Calculated properties

Compound & Space group & Case & Functional & Average DOS within approximately ±0.4 eV of the Fermi level [states/eV per atom] \\
\hline
ScNi4Ga & Cmmm & neutral Ga-on-Sc antisite, 36-atom cell & HISS & 0.373 \\